First-principles data

compound & space group & case & functional & result \\
\hline
HfNi$_{2}$Si$_{3}$ & C2/m, #12 & - & DFT (PBEsol) & average DOS within approximately ±0.4 eV of the Fermi level 0.350 states/eV per atom \\
Au$_{7}$Bi & Fm-3m, #225 & Sb$_{Bi}$ center, site fraction 1/4 & HSE06 hybrid DFT & average DOS within approximately ±0.4 eV of the Fermi level 0.266 states/eV per atom \\
TaSn$_{2}$SSe$_{5}$ & P3m1, #156 & neutral v$_{Se}$ center (site 4 of 5), 36-atom simulation cell & r²SCAN+rVV10 & average DOS within approximately ±0.4 eV of the Fermi level 0.255 states/eV per atom \\
CoNi5 & Cmmm & Au substituting for Ni (site 2 of 3), 1 in 30 & r2SCAN meta-GGA & average DOS within approximately ±0.4 eV of the Fermi level 1.045 states/eV per atom; near-E$_{F}$ spin polarization -74.54 %; net spin magnetization integrated over the cell 32.57 Bohr magnetons; max. atomic spin moment m$_{s}$ 2.026 Bohr magnetons \\
CaCu$_{2}$O$_{3}$ & Pmmn, #59 & Mg$_{Ca}$ center, site fraction 1/8 & DFT-LDA & average DOS within approximately ±0.4 eV of the Fermi level 0.280 states/eV per atom \\
C15 TiCo2 & Fd-3m & Ag substituting for Ti, 1 in 16 & DFT-LDA & average DOS within approximately ±0.4 eV of the Fermi level 1.386 states/eV per atom \\
Rh$_{7}$In$_{3}$ & P-1, #2 & - & DFT (PBEsol) & average DOS within approximately ±0.4 eV of the Fermi level 1.111 states/eV per atom \\
Ta4AlSi & I422 & W substituting for Ta, 1 in 16 & r2SCAN meta-GGA & average DOS within approximately ±0.4 eV of the Fermi level 0.576 states/eV per atom \\
In4N2PSb & Amm2 & Sn substituting for Sb, 1 in 4 & r²SCAN+SOC & average DOS within approximately ±0.4 eV of the Fermi level 0.139 states/eV per atom \\
W$_{3}$MoCu$_{2}$Al$_{10}$ & P4/mmm, #123 & neutral C$_{i}$ center, 32-atom simulation cell & r2SCAN meta-GGA & average DOS within approximately ±0.4 eV of the Fermi level 0.216 states/eV per atom \\
ZrInAl$_{2}$ & I-4m2, #119 & neutral In$_{Zr}$ center, 36-atom simulation cell & DFT (PBEsol) & average DOS within approximately ±0.4 eV of the Fermi level 0.349 states/eV per atom \\
Ru2CoAl3 & I4/mmm & Fe substituting for Co, 12.5% Fe & HSE06 hybrid DFT & average DOS within approximately ±0.4 eV of the Fermi level 0.289 states/eV per atom; near-E$_{F}$ spin polarization -18.58 %; net spin magnetization integrated over the cell 9.447 Bohr magnetons; max. atomic spin moment m$_{s}$ 3.089 Bohr magnetons \\
Sc$_{3}$Co$_{2}$Si$_{3}$ & Cmcm, #63 & - & DFT (PBEsol) & average DOS within approximately ±0.4 eV of the Fermi level 0.686 states/eV per atom \\
MgSn$_{3}$ & I4/mmm, #139 & neutral v$_{Sn}$ center (site 2 of 2), 32-atom simulation cell & r²SCAN+SOC & average DOS within approximately ±0.4 eV of the Fermi level 0.482 states/eV per atom \\
ReWCr$_{10}$ & P-1, #2 & - & SCAN+rVV10 & average DOS within approximately ±0.4 eV of the Fermi level 0.757 states/eV per atom \\
Zr$_{2}$W$_{2}$C$_{3}$ & R-3m, #166 & Fe$_{W}$ center, site fraction 1/8 & HISS & average DOS within approximately ±0.4 eV of the Fermi level 0.199 states/eV per atom; near-E$_{F}$ spin polarization 0.95 %; net spin magnetization integrated over the cell 2.97 Bohr magnetons; max. atomic spin moment m$_{s}$ 3.203 Bohr magnetons \\
Ti$_{2}$CuSn & P4/mmm, #123 & Au$_{Cu}$ center, site fraction 1/8 & DFT (PBEsol) & average DOS within approximately ±0.4 eV of the Fermi level 1.015 states/eV per atom \\
Y$_{6}$RhIn$_{2}$ & P-62m, #189 & neutral Y$_{In}$ center, 27-atom simulation cell & DFT (PBEsol) & average DOS within approximately ±0.4 eV of the Fermi level 1.276 states/eV per atom \\
Y$_{2}$Sc$_{4}$Ge$_{3}$O$_{2}$ & I4/mmm, #139 & neutral v$_{Ge}$ center (9-fold site), 33-atom simulation cell & DFT (PBEsol) & average DOS within approximately ±0.4 eV of the Fermi level 0.585 states/eV per atom \\
ScRuNiSi$_{2}$ & I-4m2, #119 & neutral v$_{Ni}$ center, 25-atom simulation cell & HSE03 & average DOS within approximately ±0.4 eV of the Fermi level 0.383 states/eV per atom \\
LiCdTi2Al2Ga2 & Fmm2 & - & DFT (PBEsol) & average DOS within approximately ±0.4 eV of the Fermi level 0.384 states/eV per atom; alloy formation enthalpy from the Pmm2 parent compounds CdTiAlGa and LiTiAlGa 1.044 meV per atom \\
FeCoGaSi & F-43m, #216 & neutral v$_{Ga}$ center, 32-atom simulation cell & WC & average DOS within approximately ±0.4 eV of the Fermi level 0.430 states/eV per atom \\
Co$_{7}$Ni$_{5}$ & Pmm2, #25 & - & AM05 & average DOS within approximately ±0.4 eV of the Fermi level 1.194 states/eV per atom; near-E$_{F}$ spin polarization -62.67 %; max. atomic spin moment m$_{s}$ 1.632 Bohr magnetons \\
La2Rh3Co2B4 & Fmmm & neutral La vacancy, 33-atom cell & r2SCAN meta-GGA & average DOS within approximately ±0.4 eV of the Fermi level 0.288 states/eV per atom \\
Ti$_{2}$Pt$_{2}$NiCuAl$_{2}$ & P-4m2, #115 & Ga$_{Cu}$ center, site fraction 1/4 & r²SCAN+rVV10 & average DOS within approximately ±0.4 eV of the Fermi level 0.545 states/eV per atom \\
Ti2WCuAl8 & Amm2 & Ge substituting for Al (next to 6 Al, 2 Cu, 2 Ti and 2 W), 1 in 24 & DFT (PBEsol) & average DOS within approximately ±0.4 eV of the Fermi level 0.453 states/eV per atom \\
MnFeSi$_{2}$ & P2$_{1}$, #4 & neutral v$_{Mn}$ center, 32-atom simulation cell & DFT (PBEsol) & average DOS within approximately ±0.4 eV of the Fermi level 0.802 states/eV per atom; near-E$_{F}$ spin polarization -20.41 %; net spin magnetization integrated over the cell 8.162 Bohr magnetons; max. atomic spin moment m$_{s}$ 1.106 Bohr magnetons \\
CaRh$_{2}$B$_{2}$ & Fddd, #70 & neutral Ca$_{Rh}$ center, 30-atom simulation cell & optB88-vdW & average DOS within approximately ±0.4 eV of the Fermi level 0.327 states/eV per atom \\
NbWO$_{4}$ & I4$_{1}$md, #109 & - & r²SCAN+rVV10 & average DOS within approximately ±0.4 eV of the Fermi level 0.316 states/eV per atom \\
Ba4MgZn3Ge4 & Imm2 & - & HSEsol & average DOS within approximately ±0.4 eV of the Fermi level 0.181 states/eV per atom \\
MoW$_{3}$Te$_{8}$ & Pm, #6 & - & OFR2 & average DOS within approximately ±0.4 eV of the Fermi level 0.270 states/eV per atom \\
Co$_{4}$GaSe$_{8}$ & I-4m2, #119 & S$_{Se}$ center (4-fold site), site fraction 1/16 & DFT (PBEsol) & average DOS within approximately ±0.4 eV of the Fermi level 0.582 states/eV per atom \\